DFT results

B3LYP-D4/C-PCM with 12 explicit outer waters run on [Ge(C2H4O2)(OH)(H2O)]+ in aqueous media, trigonal pyramidal, singlet, ligand bound by 1 carboxyl O, protonated at carboxyl O; ligand, in any protonation state: acetate (remark: a species may have a lower form) finished: dav(Ge–O_carboxyl) = 2.103 angstrom, mean Ge–O(hydroxo) distance = 1.881 angstrom, Ge–water bond distance (avg.) = 1.989 angstrom, number of H-bonds donated by the solute to the outer waters = 3, number of H-bonds accepted by the solute from the outer waters = 2